Task: estimate the r²SCAN result for K3Ag3N2 (space group R-3m).
Answer: calculated Kane energy at the minimum direct band gap 1.71 eV

Task: estimate the r2SCAN+D4 result for Bi3Se2S2Cl (space group C2/m).
Answer: volume per atom 27.3 Å3/atom